Simulation summary

Q: What does PBEsol give for CoNiSi2 (Pmn21) (on the lattice of CoNiGe2)?
A: The average nearest-neighbor distance is 2.317 angstrom and the average of the 8 shortest interatomic distances from the Si site is 2.475 angstrom.

Task: estimate the PBEsol result for tetragonal ordered GaSn₀.₇₅Ge₀.₂₅ (I4̄2m) (keeping the Ga₄Sn₃Pb lattice).
Answer: average nearest-neighbor distance 2.744 angstrom and average of the 10 shortest interatomic distances from the Ge site 3.193 angstrom

Q: What does PBEsol give for alpha-Si3N4 (P31c) (-1.5% uniaxial strain along [11-20], other dimensions held)?
A: The average nearest-neighbor distance is 1.724 angstrom, the minimum first-shell distance around N is 1.718 angstrom and the longest N bond length in the first coordination shell is 1.748 angstrom.

Task: estimate the PBE result for tetragonal ordered Sr₀.₅Ca₀.₅ReBi₂ (P4mm) (keeping the SrCaMn₂Bi₄ lattice).
Answer: average nearest-neighbor distance 3.072 angstrom and average of the 4 shortest interatomic distances from the Re site 2.816 angstrom

Task: estimate the PBE+D3(BJ) result for rhombohedral Ga₂B₃N₄As (R3m) (ε_biax = +2.4% in the (0001) plane, all other strains zero).
Answer: average nearest-neighbor distance 1.717 angstrom, minimum first-shell distance around Ga 1.845 angstrom and longest Ga bond length in the first coordination shell 2.005 angstrom

Q: What does PBE give for orthorhombic MnCoPd₂ (Pmmm) (uniaxial [001] strain of +1%, laterally clamped)?
A: The average nearest-neighbor distance is 2.693 angstrom, the minimum first-shell distance around Mn is 2.719 angstrom and the longest Mn bond length in the first coordination shell is 2.768 angstrom.

Q: What does PBE give for ZrTiO4 (Cmmm) (+1.5% uniaxial strain along [001], other dimensions held)?
A: The average nearest-neighbor distance is 2.017 angstrom, the minimum first-shell distance around Ti is 1.982 angstrom and the longest Ti bond length in the first coordination shell is 2.027 angstrom.

Task: estimate the LDA result for a two-dimensional (2D) nanosheet of Al₄N₃Cl₃.
Answer: average nearest-neighbor distance 1.906 angstrom, thickness between the outermost atoms 5.484 angstrom, lattice parameter a 3.166 angstrom, length of lattice vector b 15.57 angstrom and mean first-shell distance ⟨R⟩ for the Al site 1.868 angstrom